DFT results

gaseous HfCp2F (name: bis(cyclopentadienyl)fluorohafnium) was studied in ωB97M-V//ωB97X-D3(BJ), where its Hf 5d share of the orbital emptied by vertical ionization equals 68 %, its Hf 6s share of the orbital emptied by vertical ionization equals 16 %, its C 2p share of the orbital emptied by vertical ionization equals 11 %, its share of the orbital emptied by vertical ionization that lies outside the free atoms' occupied shells equals 4 % and its root-mean-square radius of the orbital emptied by vertical ionization equals 1.8 Å.
Within ωB97M-V//ωB97X-D3(BJ), gaseous HfI(NMe2)2 (name: bis(dimethylamido)iodohafnium) is found to have a Hf 5d share of the orbital emptied by vertical ionization of 63 %, a Hf 6s share of the orbital emptied by vertical ionization of 30 %, a share of the orbital emptied by vertical ionization that lies outside the free atoms' occupied shells of 5 % and a root-mean-square radius of the orbital emptied by vertical ionization of 1.7 Å.
Within ωB97M-V//ωB97X-D3(BJ), gaseous HfCl2(NH2) (name: amidodichlorohafnium) is found to have a Hf 5d share of the orbital emptied by vertical ionization of 60 %, a Hf 6s share of the orbital emptied by vertical ionization of 33 %, a share of the orbital emptied by vertical ionization that lies outside the free atoms' occupied shells of 7 % and a root-mean-square radius of the orbital emptied by vertical ionization of 1.6 Å.
Within ωB97M-V//ωB97X-D3(BJ), gaseous Hf(EtCp)(NMe2)2 (name: bis(dimethylamido)(ethylcyclopentadienyl)hafnium) is found to have a Hf 5d share of the orbital emptied by vertical ionization of 64 %, a Hf 6s share of the orbital emptied by vertical ionization of 24 %, a C 2p share of the orbital emptied by vertical ionization of 6 %, a share of the orbital emptied by vertical ionization that lies outside the free atoms' occupied shells of 4 % and a root-mean-square radius of the orbital emptied by vertical ionization of 1.8 Å.
gaseous Hf(OtBu)3 (name: tris(tert-butoxo)hafnium) was studied in ωB97M-V//ωB97X-D3(BJ), where its Hf 5d share of the orbital emptied by vertical ionization equals 53 %, its Hf 6s share of the orbital emptied by vertical ionization equals 41 %, its share of the orbital emptied by vertical ionization that lies outside the free atoms' occupied shells equals 5 % and its root-mean-square radius of the orbital emptied by vertical ionization equals 1.7 Å.
gaseous HfMeF2 (name: difluoro(methyl)hafnium) was studied in ωB97M-V//ωB97X-D3(BJ), where its Hf 5d share of the orbital emptied by vertical ionization equals 55 %, its Hf 6s share of the orbital emptied by vertical ionization equals 36 %, its share of the orbital emptied by vertical ionization that lies outside the free atoms' occupied shells equals 8 % and its root-mean-square radius of the orbital emptied by vertical ionization equals 1.6 Å.
gaseous Hf(NH2)(NMe2)2 (name: amidobis(dimethylamido)hafnium) was studied in ωB97M-V//ωB97X-D3(BJ), where its Hf 5d share of the orbital emptied by vertical ionization equals 59 %, its Hf 6s share of the orbital emptied by vertical ionization equals 35 % and its root-mean-square radius of the orbital emptied by vertical ionization equals 1.8 Å.
Within ωB97M-V//ωB97X-D3(BJ), gaseous HfCl2I (name: dichloroiodohafnium) is found to have a Hf 5d share of the orbital emptied by vertical ionization of 65 %, a Hf 6s share of the orbital emptied by vertical ionization of 27 %, a share of the orbital emptied by vertical ionization that lies outside the free atoms' occupied shells of 8 % and a root-mean-square radius of the orbital emptied by vertical ionization of 1.6 Å.
Within ωB97M-V//ωB97X-D3(BJ), gaseous Hf(OEt) (name: ethoxohafnium) (remark: spin-contaminated) is found to have a Hf 5d share of the orbital emptied by vertical ionization of 91 %, a share of the orbital emptied by vertical ionization that lies outside the free atoms' occupied shells of 9 % and a root-mean-square radius of the orbital emptied by vertical ionization of 1.4 Å.
gaseous HfEt(NMe2)2 (name: bis(dimethylamido)(ethyl)hafnium) was studied in ωB97M-V//ωB97X-D3(BJ), where its Hf 5d share of the orbital emptied by vertical ionization equals 64 %, its Hf 6s share of the orbital emptied by vertical ionization equals 30 % and its root-mean-square radius of the orbital emptied by vertical ionization equals 1.7 Å.
Within ωB97M-V//ωB97X-D3(BJ), gaseous HfI3 (name: hafnium triiodide) is found to have a Hf 5d share of the orbital emptied by vertical ionization of 70 %, a Hf 6s share of the orbital emptied by vertical ionization of 22 %, a share of the orbital emptied by vertical ionization that lies outside the free atoms' occupied shells of 8 % and a root-mean-square radius of the orbital emptied by vertical ionization of 1.5 Å.